First-principles data

Calculations on CeRu2Si2 (I4/mmm) with PET-OMat-S (machine-learned potential) yield a lowest Γ-point phonon frequency excluding acoustic modes (imaginary reported as negative) of 106.5 1/cm.
Calculations on Al$_{5}$La$_{3}$MnO$_{14}$ (P321) with PBE+U yield a lattice constant a of 8.158 Å and a unit-cell parameter c of 5.015 Å.
Calculations on Co$_{2}$Ge$_{4}$PdRu (Pm) with GGA-PBE yield a ρ of 8.768 g/cc, a mean distance to the closest neighbouring atom of 2.423 Å, a lattice constant a of 5.734 Å, a b lattice parameter of 3.185 Å, a unit-cell parameter c of 6.387 Å and an interaxial angle β in the conventional cell of 90.31 °.
Calculations on ordered HgS$_{0.6}$Se$_{0.4}$ (R$\bar{3}$m) (in the Pb$_{5}$S$_{3}$Se$_{2}$ lattice) with GGA-PBEsol (remark: doubtful) yield a DOS within ~0.2 eV of E$_{F}$ of 0.443 states/eV per atom.
Calculations on Cs3KRb2Cl3Br3 (Cmm2) (+1.2% biaxial strain in the (010) plane) with GGA-PBE (remark: doubtful) yield a hole eff. mass (directional harmonic avg.) of 1.697 m_0.
Calculations on cubic AlLaO$_{3}$ (Pm$\bar{3}$m) (under biaxial strain of +1.5% in the (001) plane) with LDA (remark: without LO-TO splitting) yield a top zone-centre optical mode of 737 1/cm.
With SCAN, we obtain for Fe2PtNi (Pmmm) a DOS within ~0.2 eV of E$_{F}$ of 0.589 states/eV per atom, a mean Fermi velocity ⟨v$_{F}$⟩ of 4.743 10⁵ m/s, a spin polarisation of the electronic states near the Fermi level of -49.82 % and a max. atomic spin moment m$_{s}$ of 3.027 μ_B.
Calculations on OTeZr (I$\bar{4}$m2) with GGA-PBE (remark: doubtful) yield a DOS within ~0.2 eV of E$_{F}$ of 0.169 states/eV per atom.